{"formula": "calcium aluminum telluride (CaAl2Te4)", "sg": "Cccm", "xc": "r2SCAN+rVV10", "me* [m0]": 0.32}
{"formula": "SrGeAs2", "sg": "C2/c", "xc": "r2SCAN+rVV10", "me* [m0]": 0.41}